First-principles data

MgZnGe2P4 [#82] by DFT-PBEsol (remark: doubtful) => low-frequency dielectric constant 13.1
K5AuAs2 [R-3m] by DFT-PBEsol (remark: doubtful) => low-frequency dielectric constant 14.9